Compound  Symmetry  System  Method  Remark  Isotropic ⁷³Ge hyperfine coupling a [MHz]  Axial ⁷³Ge hyperfine coupling b (A∥ = a + 2b) [MHz]
rutile GeO₂  -  Si_Ge-Ga_Ge associate, charge 0, spin 1/2, about Cs symmetry, nucleus: Ge with 6 O at 1.83 to 2.05 Å, 2.05 Å from the atom with the most spin  hybrid DFT (HSE06)  the isotropic part lacks core polarization  4.32  0.16
Ge  -  vanadium interstitial, at the measured lattice, charge +1, spin 2, about Td symmetry, nucleus: Ge with 4 Ge at 2.44 to 2.45 Å, 6.19 Å from the atom with the most spin, mean of 12 alike  DD-PBE0 on HSE06 geometries  a mean over unlike nuclei or directions; the isotropic part lacks core polarization  -1.20  -0.03
zinc blende SiGe  F4̄3m  point defect Ag_Si, an ordered alloy, charge +1, spin 1, about Cs symmetry, nucleus: Ge with 4 Si at 2.40 Å, 3.84 Å from the atom with the most spin, mean of 2 alike  PBEsol on HSE06 geometries  the isotropic part lacks core polarization  -3.56  -0.96
hexagonal La₂O₃  -  point defect Ge_La, charge 0, spin 1/2, about C3v symmetry, nucleus: Ge with 4 O at 1.89 to 1.93 Å, part of the defect and with the most spin  DD-PBE0 on HSE06 geometries  this charge is never the stable one; the isotropic part lacks core polarization  -706  -12.3